Compound & Space group & Case & Theory & Result \\
\hline
TaTi$_{3}$Si$_{4}$ & Pmmm, no. 47 & ε$_{biax}$ = -0.8% in the (001) plane & PET-OMAD-S (machine-learned potential) & strain energy per atom 1.241 meV atom⁻¹; average in-plane stress (σ$_{xx}$ + σ$_{yy}$)/2 (tensile > 0) -1.686 GPa \\
Al$_{2}$AsSb & R3m, no. 160 & [0001], [1-100] shear strain component = +2.4% & PBEsol & strain energy per atom 1.334 meV atom⁻¹; τ 0.679 GPa \\